First-principles data

crystal & space group & system & functional & remark & result \\
\hline
In2ZrCl6 & C2/m, #12 & (001) face, film thickness 11.5 Å & DFT-PBEsol & - & mean nearest-neighbour distance 2.591 Å; height difference between the highest and lowest nuclei in the film 8.681 Å; minimum nearest-neighbour distance 2.447 Å \\
MnNi6Zn & P4/mmm, #123 & neutral antisite nickel on the manganese sublattice, 32-atom cell, μi = μi(pure element) & MACE-MPA-0 (machine-learned potential) & - & defect formation enthalpy ΔHf 0.67 eV \\
InAl2P2As & P63mc, #186 & (10-10) face, film thickness 10.4 Å & HISS & - & electron affinity (EA) 3.67 eV \\
PdPtSn & P-62m, #189 & tin-site bismuth (next to 6 Pd and 3 Pt), 1-in-9 replacement & DFT-PBEsol & - & substitution energy 1.06 eV \\
Hf2Ti3C4 & C2/m, #12 & carbon-site silicon (next to 1 Hf and 5 Ti), 1-in-12 replacement & N12 & - & electronic density of states near the Fermi level (within about 0.4 eV) 0.319 states/eV per atom \\
La2YGaN & P4/mmm, #123 & neutral yttrium interstitial, 30-atom cell, μi = μi(pure element) & DFT-r2SCAN & doubtful: the cell's symmetry or starting geometry may have kept it from a lower structure & defect formation enthalpy ΔHf 3.70 eV \\
SnGe6Si & Cm, #8 & germanium-site antimony (site 4 of 12), 1-in-36 replacement & r2SCAN+SOC & - & electronic density of states near the Fermi level (within about 0.4 eV) 0.130 states/eV per atom \\
BeZnSeTe & Pmm2, #25 & neutral tellurium vacancy, 32-atom cell, μi = μi(pure element) & DFT-HSE06 & - & defect formation enthalpy ΔHf 2.95 eV \\
Ti8In & I4/mmm, #139 & (100) face, film thickness 4.4 Å & DFT-PBEsol & - & γ_surf 2.23 J m-2 \\
Zr4CuN2 & P21/m, #11 & zirconium-site tungsten (16-fold site), 1-in-16 replacement & DFT-HSE06 & - & electronic density of states near the Fermi level (within about 0.4 eV) 0.296 states/eV per atom \\
CdAt2 & P-3m1, #164 & 2D slab, 2-layer slab & DFT (LDA) & - & calculated lowest direct bandgap 1.526 eV \\
SrCu4Ga4 & I4/m, #87 & - & BLYP & doubtful: it includes the strain energy of another functional's geometry & ΔHf -0.09 eV per atom \\